## W2TiCr2N5 (space group P3m1, #156), P3m1 ordering, 10% unlike pairs
DFT-r2SCAN results
DOS within ~0.4 eV of E_F: 0.463 states/eV per atom
spin polarization P close to the Fermi level: 63.80 %
max. atomic spin moment m_s: 1.689 Bohr magnetons

## ordered Ba1.5Sr1.5Sn0.5Ge1.5Pb (space group C2, #5)
rev-vdW-DF2 results
mean atomic volume: 36.0 Å³ per atom

## Ca6Ba (space group R-3, #148)
DFT-HSE06 results
calculated band gap: 0.00 eV

## C28H12F4N4O2S2 (space group P-1, #2), at a pressure of 4 GPa
SCAN0 results
calculated minimum direct band gap: 1.570 eV

## InPd2Sr (space group Pmma, #51), (001)-plane biaxial strain: +1%
PET-MAD-S 1.6 (machine-learned potential) results
strain-induced change in total energy: 1.538 meV atom⁻¹
average in-plane stress (tensile positive): 1.061 GPa

## Sc2Fe6N (space group P4/mmm, #123), lattice parameters set to Fe6Ga2N values
DFT-r2SCAN results
magnetization M: 1.33 μB/atom

## Pt2TaS2Se4 (space group P3m1, #156), under uniaxial strain of +2% in the [11-20] direction, other dimensions fixed
DFT (LDA) results
DOS within ~0.2 eV of E_F: 0.284 states/eV per atom

## Al4Fe3Mn2 (space group P-3m1, #164)
DFT-HSE06 results
remark: doubtful
calculated band gap: 0.00 eV